DFT results

We ran HSE06 on Ag2Ni5 (I4/mmm) (remark: doubtful: the cell isn't fully relaxed) and found that its calculated bandgap energy is 0.0 eV.
We ran SevenNet-l3i5 (machine-learned potential) on PtPd6Au (Fm-3m) and found that its volume per atom is 16 Å3/atom.
When Rh2Ni2AsP (P4mm) is calculated with PET-OMat-S (machine-learned potential), the bulk modulus B is 207 GPa.
When VNO5 (P4/nmm) is calculated with PBEsol+U+D3(BJ)-ATM, the total (electronic + ionic) dielectric constant is 27.
We ran PBEsol on ZrPtGe (P63mc) and found that its isotropic aggregate VP is 4.676 km s⁻¹, its aggregate shear-wave velocity VS is 2.449 km s⁻¹ and its ΘD (elastic) is 314.0 K.
We ran PET-OMAD-S (machine-learned potential) on Nb2V3Al (R-3m) (ε_biax = +2.4% in the (11-20) plane) and found that its lowest zone-center optical phonon frequency (negative if imaginary) is 126.1 cm^-1.
We ran r²SCAN on CrMoPd8 (P4/m) (remark: not the ground state) and found that its lowest zone-center optical phonon frequency (negative if imaginary) is 104.2 cm^-1.
When KBaGaO3 (C2/m) is calculated with r²SCAN, the me* is 0.55 m_0.
We ran optB88-vdW on Li2TeI6 (P-31m) and found that its volume per atom is 35 Å3/atom.
When AgCu2Al3 (P-3m1) is calculated with mBEEF, the N(E) within ~0.2 eV of EF is 0.324 states/eV per atom.
We ran HSE06 on TiNbMoCu5 (P4/mmm) and found that its volume per atom is 14 Å3/atom.
When Mg3BN3 (P4/mmm) (ε_biax = -1% in the (001) plane) is calculated with r²SCAN, the cell length a is 3.046 angstrom, the c is 7.876 angstrom, the crystal density is 2.857 g/cm³, the mean nearest-neighbour distance is 1.749 angstrom, the min. B–1NN distance is 1.339 angstrom and the distance from B to its farthest first-shell neighbor is 1.339 angstrom. In experiments on Mg3BN3 (tetragonal, high-pressure phase), the density is 2.8 g/cm³ (calculated from lattice parameters).
When Be5Pt (F-43m) (ε_biax = -3.6% in the (001) plane) is calculated with PBEsol, the strain energy is 35.78 meV atom⁻¹ and the half-trace of the in-plane stress tensor (compression negative) is -19.09 GPa.
We ran SevenNet-l3i5 (machine-learned potential) on Ga3B2As5 (R3m) and found that its volume per atom is 19 Å3/atom.
We ran GAM on Pt2Te2Cl3F (P1) (remark: doubtful: it includes the strain energy of another functional's geometry) and found that its formation energy from the elements is -0.6 eV/atom.
When Sc2MoAl5 (I4mm) (in the Sc2MoGa5 lattice) is calculated with r²SCAN+rVV10, the N(E) within ~0.2 eV of EF is 0.431 states/eV per atom.
We ran PET-OMat-S (machine-learned potential) on WGeSi (Cmmm) and found that its bulk modulus B is 190 GPa.
When ZnCd3Te4 (P3m1) is calculated with r²SCAN, the formation energy from the elements is -0.5 eV/atom.
When BeMg2ZnSeTe3 (Amm2) is calculated with HSE06, the lowest zone-center optical phonon frequency (negative if imaginary) is 49.95 cm^-1.
When ScAl3N4 (R3m) is calculated with PET-MAD-S 1.6+D3(BJ) (machine-learned potential), the volume per atom is 11 Å3/atom.
We ran r²SCAN on Y2In3Ga3N8 (P3m1) and found that its volume per atom is 15 Å3/atom.
We ran r²SCAN on Y6In2GaP3 (C2/m) and found that its volume per atom is 26 Å3/atom.
When Ag2ZnBr4 (I-4) is calculated with HSE06 (remark: without LO-TO splitting), the highest-frequency Γ mode without LO–TO splitting is 205 cm^-1.
We ran r²SCAN on Hf2Ru (P-3m1) and found that its N(E) within ~0.2 eV of EF is 1.166 states/eV per atom.
We ran r²SCAN on Y2Cu2Te (P-6m2) and found that its formation energy from the elements is -0.8 eV/atom.
When MgSn8 (I4/mmm) is calculated with PBEsol+D3(BJ), the volume per atom is 25 Å3/atom.
When Ti2GaSb3 (P-4m2) is calculated with LAK, the formation energy from the elements is -0.3 eV/atom.
When PbGeSi4 (Cm) is calculated with r²SCAN, the crystal density is 4.672 g/cm³, the mean nearest-neighbour distance is 2.405 angstrom, the cell length a is 13.35 angstrom, the b-axis length is 4.025 angstrom, the c is 5.737 angstrom and the β (conventional cell) is 115.3 degrees.
We ran PBEsol on Zr2GeSiO8 (I-4) and found that its lowest zone-center optical phonon frequency (negative if imaginary) is 157.7 cm^-1, its average κL at room temperature is 10.64 W m-1 K-1, its κL (⊥ c, 300 K) is 11.87 W m-1 K-1, its c-axis lattice thermal conductivity at room temperature is 8.186 W m-1 K-1 and its orientation-averaged phonon thermal conductivity at room temperature for isotopically pure material is 10.79 W m-1 K-1.
When Al4NAs2P (R3m) is calculated with GFN1-xTB (tight binding), the lowest zone-center optical phonon frequency (negative if imaginary) is 40.87 cm^-1.
We ran rVV10 on La4Pd2Zn2BC (I4/mmm) (under uniaxial strain of +2.4% in the [100] direction, other dimensions fixed) and found that its calculated bandgap energy is 0.0 eV.
We ran PBEsol on CaLaZnSbO6 (Cm) and found that its crystal density is 6.202 g/cm³, its mean nearest-neighbour distance is 2.065 angstrom, its cell length a is 9.719 angstrom, its b-axis length is 5.562 angstrom, its c is 5.594 angstrom and its β (conventional cell) is 125.1 degrees.